AlBr3 adsorbed on Al-terminated Al3Ta(110)
functional: rev-vdW-DF2
shortest interfacial Al–Ta bond, adsorbate Al to surface Ta: 2.69 angstrom
nearest-neighbor distance from adsorbate Al to surface Al: 2.88 angstrom
shortest interfacial Br–Al bond, adsorbate Br to surface Al: 2.59 angstrom
longest Al–Br bond in the adsorbed species: 2.50 angstrom

bare Ta(110) with adsorbed AlMe2Cl, undissociated, 0.81 molecules/nm²
functional: r²SCAN+rVV10
remark: at best metastable, as a reacted form is lower in r2SCAN+rVV10
closest bonding distance of adsorbate Al to surface Ta: 2.78 angstrom
closest bonding distance of adsorbate C to surface Ta: 2.47 angstrom
closest bonding distance of adsorbate Cl to surface Ta: 2.46 angstrom
closest bonding distance of adsorbate H to surface Ta: 2.17 angstrom
largest change in Al-Cl bond length on adsorption: 0.289 angstrom
largest change in Al-C bond length on adsorption: 0.124 angstrom